[PBEsol on HSE06 geometries] cubic In2O3, Mo_In, charge +1, spin 1, on the In site with 6 O at a mean 2.19 Å, about C2 symmetry, nucleus: In with 6 O at 2.11 to 2.24 Å, 3.85 Å from the atom with the most spin, mean of 2 alike: quadrupole coupling eQVzz/h of ¹¹⁵In = -137 MHz, net spin on the atom (in its Voronoi cell) = 0.002 electrons
[HSE06] InGaZnO4 (space group #10), Os_Ga, Ga and Zn ordered in rows, charge 0, spin 3/2, about Cs symmetry, nucleus: In with 6 O at 2.14 to 2.24 Å, 3.63 Å from the atom with the most spin, mean of 2 alike: quadrupole coupling eQVzz/h of ¹¹⁵In = 167 MHz, field-gradient asymmetry η = 0.70, net spin on the atom (in its Voronoi cell) = 0.003 electrons, net s spin on the atom (in its PAW sphere) = 0.002 electrons, net p spin on the atom (in its PAW sphere) = 0.002 electrons, net d spin on the atom (in its PAW sphere) = 0.001 electrons